Simulation summary

DFT (LDA) run on WMoRh2O10 (Pmm2, no. 25) (remark: doubtful: it includes the strain energy of another functional's geometry) finished: energy relative to the composition-weighted average of RhMoO5 and RhWO5 in their Pmma forms = -2.101 meV atom⁻¹